Relaxed structures from a DFT study of these cases:
- an O vacancy with added NH near the interface of SiO2 on Si(001) (model 2)
- an O vacancy near the interface of SiO2 on Si(001) (model 2)

They can include metastable forms and reference structures, such as a clean host or a free molecule. Learned potentials proposed many of the starting structures, and made any amorphous part.

A periodic cell (H7NO83Si167, charge -2), relaxed in r2SCAN:
258
Lattice="12.1738 0 0 0 12.1738 0 0.0833 -0.0539 29.9199" pbc="T T T"
H 12.091 8.173 0.041
Si 9.055 6.95 0.218
Si 7.022 10.758 0.547
O 7.848 7.953 0.649
Si 4.1 5.253 0.674
Si 0.932 0.419 0.824
O 8.568 5.573 0.915
H 3.518 1.252 1.078
Si 10.06 3.023 1.084
O 3.854 6.805 1.054
Si 11.151 7.755 1.097
O 2.043 11.428 1.132
Si 4.905 1.769 1.215
Si 0.02 4.104 1.225
Si 10.91 11.65 1.252
Si 7.315 8.85 1.948
O 2.985 9.109 1.866
Si 6.138 0.062 2.22
Si 8.731 4.596 2.233
Si 1.138 2.34 2.299
Si 4.733 3.765 2.372
Si 3.54 7.663 2.416
Si 9.917 1.163 2.469
Si 12.055 6.075 2.467
Si 10.988 9.664 2.459
Si 2.51 10.57 2.451
Si 6.739 4.278 3.531
Si 5.589 8.011 3.501
Si 7.93 0.668 3.631
Si 9.027 9.193 3.618
Si 4.344 11.506 3.618
Si 2.961 3.005 3.687
Si 1.8 6.683 3.708
Si 10.265 5.469 3.814
Si 0.634 10.226 3.826
Si 11.641 1.821 3.872
Si 6.122 6.132 4.883
Si 3.679 1.17 4.982
Si 7.306 2.485 4.982
Si 9.65 7.357 5.044
Si 4.938 9.719 5.012
Si 8.493 11 5.013
Si 2.395 4.843 5.053
Si 0.048 12.112 5.131
Si 10.963 3.667 5.155
Si 1.219 8.438 5.173
Si 4.292 5.488 6.31
Si 1.892 0.569 6.423
Si 5.49 1.836 6.355
Si 9.108 3.036 6.426
Si 7.859 6.704 6.392
Si 11.505 7.887 6.449
Si 3.104 9.102 6.405
Si 6.706 10.367 6.401
Si 10.336 11.542 6.409
Si 0.614 4.273 6.486
Si 6.101 0.016 7.744
Si 4.881 3.668 7.723
Si 9.739 1.201 7.763
Si 1.249 2.401 7.773
Si 8.504 4.878 7.763
Si 12.151 6.092 7.824
Si 3.679 7.274 7.751
Si 7.284 8.534 7.761
Si 10.944 9.733 7.786
Si 2.48 10.925 7.778
Si 7.925 0.585 9.118
Si 11.582 1.782 9.121
Si 3.07 3.041 9.119
Si 6.691 4.254 9.129
Si 1.841 6.718 9.132
Si 5.47 7.921 9.131
Si 9.111 9.122 9.125
Si 0.622 10.339 9.12
Si 4.294 11.575 9.124
Si 10.322 5.462 9.155
Si 3.668 1.207 10.496
Si 7.293 2.392 10.47
Si 10.945 3.604 10.472
Si 2.45 4.874 10.464
Si 6.102 6.104 10.479
Si 9.732 7.319 10.494
Si 1.227 8.541 10.515
Si 4.878 9.759 10.489
Si 8.531 10.949 10.495
Si 12.194 12.138 10.518
Si 9.121 2.965 11.823
Si 0.604 4.252 11.795
Si 4.28 5.481 11.823
Si 6.7 10.37 11.848
Si 1.858 0.565 11.88
Si 5.486 1.795 11.871
Si 7.917 6.733 11.859
Si 11.548 7.944 11.862
Si 3.051 9.187 11.866
Si 10.364 11.508 11.876
Si 1.253 2.441 13.144
Si 8.511 4.829 13.105
Si 12.121 6.073 13.133
Si 3.696 7.335 13.144
Si 9.715 1.14 13.22
Si 4.909 3.662 13.192
Si 7.357 8.605 13.229
Si 10.98 9.723 13.326
Si 2.434 10.945 13.346
Si 6.037 12.128 13.271
Si 1.807 6.732 14.379
Si 11.6 1.805 14.462
Si 3.083 3.04 14.512
Si 6.744 4.277 14.542
Si 10.277 5.437 14.483
Si 5.522 7.955 14.517
Si 7.873 0.522 14.609
Si 9.149 9.158 14.713
Si 0.603 10.34 14.764
Si 4.267 11.501 14.754
Si 2.53 4.978 15.705
Si 10.978 3.612 15.799
Si 6.355 6.208 15.83
Si 7.402 2.449 15.857
Si 9.411 7.113 15.896
Si 12.153 0.137 16.018
Si 3.672 1.281 15.971
Si 1.16 8.339 15.969
Si 4.859 9.569 16.113
Si 8.495 10.983 16.158
O 7.867 6.664 16.466
Si 0.618 4.475 16.985
Si 4.22 6.027 17.03
Si 5.57 1.992 17.2
Si 9.354 2.606 17.187
Si 11.485 7.319 17.154
Si 10.102 0.279 17.253
Si 3.213 8.216 17.276
Si 1.805 0.876 17.353
Si 6.746 9.96 17.54
N 12.164 5.872 17.816
O 5.316 3.324 18.109
H 2.179 11.914 18.234
O 6.04 0.858 18.266
Si 1.473 2.961 18.5
O 11.3 8.239 18.493
O 9.133 3.382 18.657
Si 4.258 4.397 18.7
H 11.955 5.744 18.801
O 2.998 8.543 18.889
Si 6.037 11.612 19.018
O 2.889 3.586 19.055
Si 7.267 8.397 19.342
O 9.8 10.216 19.295
O 8.825 7.849 19.437
Si 10.463 11.689 19.421
O 6.251 7.116 19.497
Si 10.206 8.692 19.562
O 4.542 11.384 19.629
O 0.461 2.943 19.787
O 12.039 11.66 19.878
O 4.857 4.935 20.111
Si 8.893 3.235 20.25
O 7.075 11.717 20.273
O 7.867 2.023 20.536
Si 2.938 8.343 20.488
Si 5.367 6.368 20.647
H 7.039 9.196 20.571
O 9.656 0.166 20.677
O 2.322 0.037 20.8
O 1.438 7.922 20.937
Si 8.111 0.507 21.039
O 10.306 2.933 20.982
O 8.238 4.535 20.978
O 4.064 7.279 20.996
O 10.96 8.649 20.987
Si 3.653 11.283 20.965
Si 11.891 2.756 21.197
O 3.237 9.749 21.216
Si 0.746 12.1 21.174
Si 12.195 7.909 21.717
O 0.156 1.308 21.767
O 11.733 6.359 21.782
O 6.294 6.014 21.942
O 4.545 11.739 22.227
O 0.146 3.844 22.301
Si 7.33 4.811 22.305
O 0.666 10.976 22.309
H 7.922 0.374 22.487
O 6.583 3.434 22.752
Si 12.016 5.282 22.943
O 0.115 8.621 23.182
O 8.239 5.245 23.584
Si 12.224 10.199 23.565
O 1.148 5.801 23.718
Si 4.592 0.023 23.768
O 4.961 1.59 23.756
O 10.712 10.744 23.782
O 10.808 5.306 23.999
Si 6.112 2.656 24.095
O 3.136 11.928 24.423
Si 9.42 4.799 24.607
O 5.706 11.409 24.616
O 9.543 3.184 24.709
O 7.329 1.86 24.826
O 8.202 10.649 24.755
O 6.319 8.889 24.944
O 0.964 10.487 24.878
O 3.238 5.231 25.003
O 5.607 6.365 24.958
Si 9.723 11.1 25.016
O 5.49 3.756 25.088
O 9.666 0.544 25.209
Si 1.655 5.416 25.19
Si 6.724 10.402 25.344
Si 8.837 1.922 25.433
Si 4.742 5.11 25.504
Si 2.385 10.984 25.494
O 0.978 3.988 25.6
Si 6.05 7.614 25.882
O 3.318 9.717 25.873
O 9.203 5.464 26.07
O 1.286 6.637 26.192
O 10.3 10.182 26.211
O 2.923 2.489 26.552
O 7.388 7.259 26.713
O 0.462 1.567 26.807
Si 1.381 2.926 26.769
O 4.86 7.923 26.93
O 2.15 11.763 26.885
O 8.786 2.238 27.01
O 6.673 10.547 26.97
O 4.72 5.175 27.117
H 3.625 2.649 27.193
Si 8.277 6.032 27.277
Si 3.735 9.016 27.286
O 12.019 8.517 27.48
Si 1.092 7.445 27.59
Si 11.119 9.885 27.566
Si 0.9 0.243 27.673
O 7.291 4.824 27.741
O 11.997 11.224 27.824
O 2.426 8.316 27.923
O 5.42 2.929 28.072
O 1.132 3.711 28.139
O 5.519 0.313 28.241
Si 5.76 4.52 28.156
O 4.42 10.08 28.305
Si 5.846 10.885 28.362
O 9.265 0.154 28.483
Si 8.882 1.729 28.531
O 9.149 6.593 28.52
O 0.921 6.289 28.723
O 9.995 9.797 28.747
Si 5.863 1.688 29.042
O 1.268 0.751 29.163
O 7.458 1.858 29.275
Si 1.306 4.797 29.308
O 9.897 2.649 29.381
O 5.487 5.141 29.609
Si 9.385 11.102 29.589
O 2.885 4.735 29.727

A periodic cell (H7NO83Si167, charge +1, net moment 1 μB), relaxed in r2SCAN:
258
Lattice="12.1738 0 0 0 12.1738 0 0.0833 -0.0539 29.9199" pbc="T T T"
H 12.121 8.177 0.06
Si 9.059 6.941 0.199
Si 7.011 10.742 0.528
Si 4.103 5.244 0.661
O 7.847 7.926 0.664
Si 0.923 0.4 0.812
O 8.596 5.568 0.924
H 3.516 1.225 1.117
Si 10.054 3 1.083
O 3.865 6.794 1.063
Si 11.155 7.747 1.085
O 2.029 11.413 1.148
Si 4.902 1.753 1.21
Si 0.018 4.088 1.209
Si 10.896 11.636 1.254
Si 7.304 8.839 1.93
O 2.971 9.09 1.897
Si 6.135 0.045 2.205
Si 8.725 4.582 2.225
Si 1.123 2.326 2.293
Si 4.729 3.751 2.363
Si 3.533 7.641 2.416
Si 9.908 1.14 2.479
Si 12.045 6.057 2.456
Si 10.978 9.645 2.46
Si 2.499 10.556 2.457
Si 6.729 4.263 3.529
Si 5.582 7.992 3.513
Si 7.916 0.652 3.633
Si 9.017 9.18 3.623
Si 4.345 11.49 3.616
Si 2.949 2.995 3.673
Si 1.782 6.661 3.705
Si 10.264 5.448 3.817
Si 0.616 10.213 3.832
Si 11.636 1.805 3.87
Si 6.122 6.114 4.895
Si 3.667 1.154 4.975
Si 7.296 2.468 4.988
Si 2.386 4.824 5.049
Si 9.627 7.338 5.04
Si 4.927 9.704 5.015
Si 8.476 10.984 5.018
Si 0.032 12.096 5.13
Si 10.963 3.646 5.157
Si 1.213 8.417 5.165
Si 5.477 1.821 6.35
Si 4.28 5.469 6.308
Si 1.883 0.556 6.416
Si 9.099 3.025 6.422
Si 7.843 6.694 6.408
Si 11.484 7.878 6.434
Si 3.089 9.084 6.407
Si 6.692 10.353 6.412
Si 10.321 11.531 6.408
Si 0.607 4.261 6.484
Si 6.08 0.003 7.745
Si 4.873 3.649 7.716
Si 3.67 7.258 7.746
Si 9.724 1.186 7.763
Si 1.242 2.388 7.77
Si 8.493 4.864 7.763
Si 12.137 6.079 7.816
Si 7.267 8.52 7.77
Si 10.925 9.716 7.783
Si 2.468 10.908 7.775
Si 7.909 0.578 9.116
Si 11.574 1.771 9.115
Si 3.059 3.031 9.114
Si 6.676 4.242 9.126
Si 1.819 6.708 9.123
Si 5.447 7.909 9.137
Si 9.093 9.113 9.132
Si 0.61 10.324 9.118
Si 4.277 11.565 9.126
Si 10.306 5.454 9.153
Si 3.654 1.196 10.495
Si 7.278 2.385 10.468
Si 10.937 3.59 10.46
Si 2.433 4.864 10.455
Si 6.091 6.091 10.477
Si 9.718 7.306 10.491
Si 1.214 8.524 10.51
Si 4.855 9.744 10.499
Si 8.515 10.939 10.496
Si 12.182 12.125 10.509
Si 9.108 2.956 11.816
Si 0.59 4.242 11.786
Si 4.258 5.476 11.818
Si 6.683 10.361 11.846
Si 1.846 0.561 11.874
Si 5.474 1.786 11.87
Si 7.896 6.724 11.855
Si 11.53 7.934 11.855
Si 3.025 9.181 11.875
Si 10.356 11.499 11.873
Si 1.238 2.433 13.139
Si 8.495 4.82 13.093
Si 12.111 6.061 13.124
Si 3.68 7.324 13.147
Si 9.707 1.131 13.213
Si 4.892 3.653 13.175
Si 7.343 8.592 13.224
Si 10.966 9.715 13.324
Si 6.025 12.121 13.265
Si 2.414 10.94 13.353
Si 1.78 6.727 14.379
Si 11.591 1.798 14.462
Si 3.066 3.033 14.505
Si 6.728 4.263 14.528
Si 10.263 5.426 14.469
Si 5.504 7.957 14.515
Si 7.866 0.511 14.598
Si 9.125 9.163 14.709
Si 4.258 11.497 14.748
Si 0.582 10.34 14.767
Si 2.532 4.976 15.695
Si 7.4 2.44 15.844
Si 10.974 3.611 15.786
Si 6.345 6.197 15.817
Si 9.395 7.111 15.877
Si 12.135 0.135 16.024
Si 3.66 1.275 15.963
Si 1.136 8.334 15.967
Si 4.845 9.569 16.117
Si 8.475 10.979 16.165
O 7.859 6.646 16.431
Si 0.614 4.459 16.99
Si 4.207 6.027 17.03
Si 5.566 1.984 17.195
Si 9.346 2.608 17.191
Si 11.464 7.305 17.16
Si 10.09 0.269 17.264
Si 3.192 8.218 17.283
Si 1.798 0.858 17.351
Si 6.732 9.954 17.549
N 12.128 5.845 17.802
O 5.324 3.337 18.065
O 6.026 0.845 18.247
H 2.175 11.878 18.207
Si 1.471 2.937 18.51
O 11.295 8.23 18.484
O 9.113 3.386 18.64
Si 4.262 4.385 18.696
H 12.169 5.845 18.817
O 2.988 8.533 18.884
O 2.897 3.561 19.024
Si 6.016 11.609 19.027
Si 7.263 8.377 19.348
O 9.79 10.2 19.269
O 8.819 7.832 19.403
Si 10.446 11.67 19.44
O 6.234 7.11 19.487
Si 10.197 8.678 19.561
O 4.52 11.381 19.617
O 0.464 2.926 19.784
O 12.025 11.652 19.868
O 4.856 4.926 20.097
Si 8.882 3.231 20.244
O 7.06 11.71 20.267
O 7.86 2.01 20.501
Si 2.925 8.334 20.494
H 7.05 9.192 20.565
O 9.634 0.139 20.687
Si 5.359 6.359 20.651
O 2.304 0.023 20.781
O 10.3 2.912 20.946
O 1.419 7.916 20.915
Si 8.091 0.504 21.042
O 8.229 4.525 20.973
O 4.048 7.262 20.983
O 10.947 8.637 20.979
Si 3.638 11.278 20.966
Si 11.88 2.741 21.196
O 3.232 9.74 21.208
Si 0.732 12.085 21.174
Si 12.184 7.898 21.717
O 0.139 1.293 21.76
O 11.731 6.347 21.77
O 6.289 6.004 21.936
O 4.533 11.737 22.219
O 0.132 3.833 22.289
Si 7.324 4.8 22.308
O 0.653 10.957 22.301
H 7.891 0.389 22.488
O 6.575 3.422 22.747
Si 12.01 5.272 22.937
O 0.106 8.608 23.178
O 8.232 5.234 23.582
Si 12.214 10.186 23.566
O 1.145 5.782 23.71
Si 4.581 0.017 23.765
O 4.952 1.582 23.752
O 10.704 10.731 23.785
O 10.802 5.298 23.99
Si 6.104 2.644 24.092
O 3.126 11.913 24.419
Si 9.417 4.79 24.602
O 5.697 11.399 24.61
O 9.539 3.175 24.715
O 7.323 1.849 24.823
O 8.195 10.642 24.759
O 6.311 8.88 24.943
O 0.956 10.47 24.877
O 3.229 5.211 25.012
O 5.601 6.353 24.954
Si 9.716 11.092 25.017
O 5.487 3.743 25.092
O 9.661 0.536 25.217
Si 1.645 5.397 25.183
Si 6.715 10.393 25.334
Si 8.829 1.913 25.429
Si 4.737 5.098 25.499
Si 2.378 10.968 25.488
O 0.965 3.971 25.6
Si 6.043 7.603 25.877
O 3.312 9.703 25.874
O 9.204 5.456 26.066
O 1.27 6.614 26.191
O 10.292 10.179 26.221
O 2.906 2.438 26.544
O 7.38 7.25 26.715
O 0.443 1.55 26.816
Si 1.374 2.902 26.756
O 4.856 7.907 26.932
O 2.138 11.741 26.885
O 8.767 2.226 27.013
O 6.659 10.541 26.968
O 4.719 5.162 27.117
H 3.623 2.652 27.151
Si 8.274 6.024 27.263
Si 3.724 8.993 27.278
O 12.009 8.498 27.491
Si 1.084 7.427 27.579
Si 11.117 9.869 27.563
Si 0.891 0.224 27.667
O 7.3 4.814 27.753
O 2.418 8.292 27.923
O 11.99 11.206 27.854
O 5.425 2.918 28.075
O 1.148 3.687 28.137
Si 5.766 4.511 28.145
O 5.492 0.294 28.259
O 4.404 10.053 28.314
Si 5.818 10.867 28.341
O 9.271 0.143 28.49
Si 8.868 1.714 28.525
O 9.147 6.586 28.515
O 0.911 6.276 28.729
O 9.994 9.775 28.758
Si 5.856 1.674 29.031
O 1.263 0.734 29.166
O 7.45 1.815 29.291
Si 1.306 4.785 29.287
O 9.872 2.635 29.396
O 5.489 5.122 29.61
Si 9.38 11.083 29.573
O 2.873 4.722 29.756

A periodic cell (H7NO83Si167, charge +2), relaxed in r2SCAN:
258
Lattice="12.1738 0 0 0 12.1738 0 0.0833 -0.0539 29.9199" pbc="T T T"
H 12.141 8.164 0.062
Si 9.072 6.922 0.19
Si 7.016 10.728 0.517
Si 4.118 5.233 0.655
O 7.863 7.907 0.668
Si 0.934 0.386 0.805
O 8.613 5.548 0.919
H 3.526 1.214 1.119
Si 10.069 2.983 1.077
O 3.885 6.783 1.067
Si 11.167 7.729 1.077
Si 4.914 1.74 1.202
Si 0.032 4.071 1.198
O 2.037 11.397 1.152
Si 10.904 11.621 1.25
Si 7.315 8.828 1.918
O 2.978 9.074 1.907
Si 6.146 0.03 2.196
Si 8.739 4.565 2.22
Si 1.136 2.311 2.288
Si 4.743 3.736 2.357
Si 12.058 6.039 2.448
Si 3.547 7.627 2.415
Si 9.917 1.122 2.477
Si 10.983 9.625 2.453
Si 2.508 10.543 2.457
Si 6.74 4.247 3.524
Si 5.598 7.978 3.518
Si 7.925 0.637 3.631
Si 9.023 9.167 3.625
Si 4.359 11.479 3.614
Si 2.963 2.981 3.666
Si 1.789 6.641 3.704
Si 10.278 5.432 3.813
Si 0.617 10.199 3.832
Si 11.647 1.794 3.864
Si 6.136 6.099 4.892
Si 3.68 1.141 4.972
Si 7.307 2.454 4.985
Si 2.403 4.805 5.045
Si 9.639 7.322 5.033
Si 4.937 9.69 5.012
Si 8.484 10.97 5.018
Si 0.038 12.081 5.128
Si 10.978 3.633 5.155
Si 1.225 8.399 5.158
Si 5.488 1.81 6.348
Si 4.292 5.458 6.305
Si 1.894 0.548 6.41
Si 9.109 3.015 6.418
Si 7.852 6.684 6.408
Si 11.489 7.867 6.432
Si 3.095 9.074 6.406
Si 6.7 10.344 6.414
Si 10.329 11.521 6.411
Si 0.621 4.251 6.481
Si 6.087 -0.008 7.747
Si 4.887 3.638 7.712
Si 3.681 7.244 7.742
Si 9.734 1.177 7.761
Si 1.256 2.377 7.768
Si 8.508 4.854 7.759
Si 12.154 6.069 7.811
Si 7.276 8.509 7.769
Si 10.935 9.702 7.782
Si 2.475 10.894 7.773
Si 7.919 0.571 9.114
Si 11.586 1.765 9.109
Si 3.072 3.025 9.109
Si 6.685 4.236 9.121
Si 10.315 5.448 9.149
Si 1.828 6.703 9.121
Si 5.451 7.903 9.135
Si 9.099 9.107 9.133
Si 0.62 10.317 9.118
Si 4.283 11.559 9.125
Si 2.447 4.856 10.448
Si 3.664 1.189 10.493
Si 7.289 2.381 10.462
Si 10.953 3.585 10.453
Si 6.104 6.085 10.471
Si 9.731 7.297 10.488
Si 1.224 8.514 10.511
Si 4.862 9.733 10.501
Si 8.525 10.932 10.496
Si 12.191 12.118 10.504
Si 9.119 2.954 11.809
Si 0.6 4.24 11.78
Si 4.264 5.474 11.813
Si 6.69 10.358 11.844
Si 1.855 0.559 11.869
Si 5.486 1.783 11.867
Si 7.9 6.723 11.851
Si 11.538 7.934 11.852
Si 3.027 9.179 11.879
Si 10.368 11.497 11.869
Si 1.25 2.43 13.133
Si 8.506 4.817 13.084
Si 12.122 6.056 13.117
Si 9.72 1.129 13.206
Si 4.906 3.653 13.166
Si 3.693 7.316 13.15
Si 7.357 8.587 13.222
Si 10.977 9.714 13.322
Si 6.036 12.118 13.261
Si 2.422 10.94 13.353
Si 1.78 6.73 14.38
Si 11.602 1.801 14.458
Si 3.076 3.03 14.5
Si 6.734 4.262 14.525
Si 10.27 5.427 14.458
Si 5.512 7.963 14.514
Si 7.881 0.51 14.593
Si 9.136 9.166 14.707
Si 4.271 11.498 14.743
Si 0.589 10.346 14.764
Si 2.556 4.977 15.685
Si 7.416 2.438 15.834
Si 10.983 3.617 15.776
Si 6.361 6.198 15.812
Si 9.408 7.109 15.869
Si 12.143 0.138 16.023
Si 3.673 1.273 15.956
Si 1.147 8.34 15.966
Si 4.858 9.574 16.116
Si 8.486 10.98 16.166
O 7.874 6.644 16.421
Si 0.624 4.458 16.983
Si 4.218 6.031 17.024
Si 5.582 1.983 17.19
Si 9.357 2.61 17.19
Si 11.473 7.306 17.155
Si 10.102 0.269 17.267
Si 1.812 0.855 17.345
Si 3.205 8.224 17.28
Si 6.745 9.954 17.55
N 12.145 5.845 17.793
O 5.343 3.343 18.047
O 6.036 0.845 18.24
H 2.194 11.877 18.199
Si 1.486 2.933 18.506
O 11.305 8.228 18.476
O 9.118 3.392 18.63
Si 4.28 4.383 18.689
H 0.098 5.889 18.8
O 2.999 8.53 18.878
O 2.916 3.557 19.005
Si 6.025 11.61 19.026
Si 7.277 8.372 19.349
O 9.8 10.196 19.258
O 8.832 7.827 19.392
Si 10.456 11.665 19.445
O 6.244 7.109 19.483
Si 10.208 8.676 19.558
O 4.528 11.381 19.609
O 0.477 2.926 19.772
O 12.035 11.648 19.862
O 4.869 4.926 20.087
Si 8.89 3.23 20.237
O 7.07 11.707 20.262
O 7.872 2.004 20.484
Si 2.935 8.332 20.491
Si 5.371 6.357 20.65
H 7.067 9.191 20.564
O 9.642 0.13 20.69
O 2.312 0.02 20.769
O 10.312 2.905 20.928
O 1.428 7.913 20.903
Si 8.099 0.503 21.041
O 8.237 4.52 20.968
O 4.058 7.258 20.975
O 10.96 8.636 20.973
Si 3.647 11.277 20.962
Si 11.891 2.74 21.187
O 3.244 9.738 21.201
Si 0.743 12.081 21.17
O 0.15 1.291 21.748
Si 12.196 7.895 21.713
O 11.742 6.345 21.764
O 6.299 5.998 21.932
O 4.542 11.739 22.212
O 0.141 3.832 22.277
Si 7.334 4.792 22.306
O 0.665 10.955 22.297
H 7.894 0.395 22.485
O 6.584 3.415 22.742
Si 12.021 5.269 22.931
O 0.121 8.604 23.171
O 8.244 5.225 23.578
Si 12.227 10.182 23.561
O 1.158 5.774 23.704
Si 4.592 0.012 23.761
O 4.962 1.576 23.752
O 10.715 10.724 23.779
O 10.813 5.292 23.984
Si 6.117 2.637 24.09
O 3.137 11.904 24.414
Si 9.43 4.781 24.597
O 5.709 11.389 24.601
O 9.554 3.167 24.71
O 7.336 1.84 24.816
O 8.207 10.634 24.753
O 5.611 6.344 24.949
O 6.323 8.87 24.936
O 0.966 10.464 24.874
O 3.24 5.196 25.008
Si 9.728 11.084 25.011
O 5.504 3.736 25.093
O 9.674 0.527 25.215
Si 1.656 5.384 25.176
Si 6.726 10.384 25.323
Si 8.842 1.904 25.422
Si 4.748 5.089 25.494
Si 2.39 10.959 25.483
O 0.974 3.96 25.595
Si 6.054 7.594 25.87
O 3.321 9.693 25.869
O 9.217 5.447 26.061
O 1.282 6.6 26.186
O 10.303 10.17 26.216
O 2.916 2.417 26.529
Si 1.386 2.887 26.745
O 7.39 7.24 26.711
O 0.451 1.539 26.815
O 4.869 7.899 26.928
O 2.149 11.729 26.883
O 8.778 2.215 27.009
O 6.668 10.533 26.959
H 3.635 2.638 27.13
O 4.73 5.155 27.114
Si 8.285 6.014 27.254
Si 3.733 8.98 27.271
O 12.02 8.485 27.489
Si 1.095 7.415 27.572
Si 11.13 9.856 27.555
Si 0.901 0.211 27.661
O 7.313 4.804 27.75
O 2.429 8.278 27.919
O 12 11.194 27.856
O 5.437 2.909 28.071
O 1.173 3.672 28.131
Si 5.779 4.502 28.138
O 5.499 0.283 28.255
O 4.412 10.042 28.31
Si 5.822 10.857 28.325
O 9.282 0.129 28.488
Si 8.878 1.7 28.517
O 9.159 6.574 28.509
O 0.92 6.265 28.725
O 10.006 9.759 28.754
Si 5.868 1.664 29.021
O 1.274 0.72 29.163
O 7.461 1.799 29.289
Si 1.321 4.774 29.275
O 9.884 2.615 29.395
O 5.503 5.11 29.606
Si 9.39 11.066 29.562
O 2.882 4.715 29.762
